According to r²SCAN, Bi$_{3}$Pd$_{12}$Cr (P4/mmm) has a unit-cell parameter a of 4.055 Å and a length of lattice vector c of 16.19 Å.
According to r²SCAN, Ga$_{2}$Mg$_{6}$N (Fm$\bar{3}$m) has a unit-cell parameter a of 8.577 Å, a ρ$_{calc}$ of 3.151 g/cm3, a mean nearest-neighbour distance of 2.317 Å and a shortest interatomic distance d$_{min}$ of 2.113 Å.
According to r²SCAN, phosphorus replacing nitrogen (PN) (site 2 of 3) in Zr$_{4}$Hf$_{3}$N$_{7}$ (R3) (1-in-14 replacement) has a unit-cell parameter a of 8.637 Å, a length of lattice vector c of 8.003 Å, a doped-site bond distance d$_{avg}$, averaged over the 6 nearest neighbours of 2.448 Å and a relative change in mean atomic volume of 3.732 %.
According to HSE06, PbLi$_{2}$Na$_{2}$Sb$_{2}$ (R$\bar{3}$m) has a unit-cell parameter a of 4.943 Å, a length of lattice vector c of 25.52 Å, a ρ$_{calc}$ of 4.711 g/cm3, a mean nearest-neighbour distance of 3.033 Å and a shortest interatomic distance d$_{min}$ of 2.919 Å.
According to r²SCAN+D3(BJ), arsenic replacing tellurium (AsTe) in tetradymite (Bi$_{2}$Te$_{2}$S) (R$\bar{3}$m) (1-in-14 replacement) has a unit-cell parameter a of 4.239 Å, a length of lattice vector c of 30.10 Å, a doped-site bond distance d$_{avg}$, averaged over the 3 nearest neighbours of 2.791 Å and a relative change in mean atomic volume of -1.921 %.
According to r²SCAN, indium replacing scandium (InSc) (8-fold site) in Sc$_{5}$Ge$_{3}$ (P6$_{3}$/mcm) (1-in-20 replacement) has a unit-cell parameter a of 7.961 Å, a length of lattice vector c of 5.877 Å, a doped-site bond distance d$_{avg}$, averaged over the 8 nearest neighbours of 2.927 Å and a relative change in mean atomic volume of 0.208 %.
According to r²SCAN, platinum replacing palladium (PtPd) (next to 5 Al and 7 Pd) in Al$_{3}$Pd$_{5}$ (Pbam) (1-in-20 replacement) has a unit-cell parameter a of 5.380 Å, a cell length b of 10.54 Å, a length of lattice vector c of 4.038 Å, a doped-site bond distance d$_{avg}$, averaged over the 12 nearest neighbours of 2.751 Å and a relative change in mean atomic volume of 0.104 %.
At the r²SCAN level, Hg$_{4}$CdSe$_{2}$Te$_{3}$ (Cm) shows a unit-cell parameter a of 7.847 Å, a cell length b of 4.556 Å, a length of lattice vector c of 18.70 Å, a ρ$_{calc}$ of 7.298 g/cm3, a mean nearest-neighbour distance of 2.755 Å and an average nearest-neighbor distance around Se (CN = 4) of 2.722 Å.
According to r²SCAN, Ag$_{2}$MgGeSe$_{4}$ (C2) has a unit-cell parameter a of 8.517 Å, a cell length b of 11.37 Å, a length of lattice vector c of 6.024 Å, a ρ$_{calc}$ of 5.059 g/cm3, a mean nearest-neighbour distance of 2.472 Å and an average nearest-neighbor distance around Ge (CN = 4) of 2.379 Å.
At the GGA-PBEsol level, Br substituting for O in rhombohedral LaGaO3 (R-3c) (1 in 18) shows a unit-cell parameter a of 5.634 Å, a length of lattice vector c of 13.89 Å, a doped-site bond distance d$_{avg}$, averaged over the 2 nearest neighbours of 2.530 Å and a relative change in mean atomic volume of 8.593 %.
At the r²SCAN level, CuFr$_{2}$F$_{6}$ (Fm$\bar{3}$m) shows a unit-cell parameter a of 9.123 Å.
According to r²SCAN, Si substituting for Sb in Ag3SbTe4 (Pmn21) (1 in 4) has a unit-cell parameter a of 8.924 Å, a cell length b of 7.796 Å, a length of lattice vector c of 7.455 Å, a doped-site bond distance d$_{avg}$, averaged over the 4 nearest neighbours of 2.541 Å and a relative change in mean atomic volume of -2.281 %.